Within RPBE//rev-vdW-DF2, *Si2H6 → *SiH3SiH2 + *H on NbSi2(10-12) (Si-terminated) (remark: not checked against measurements) is found to have a reaction energy E_rxn, non-interacting separate adsorbates of -0.79 eV.